First-principles data

At the r²SCAN+rVV10 level, K3Ce3HgSe8 (C2/m, No. 12) shows an occupied Hg 5d band center relative to the Fermi level of -6.53 eV, a number of electrons in occupied 4p states per Se atom of 4.7 and an occupied Se 4p band center relative to the Fermi level of -2.03 eV.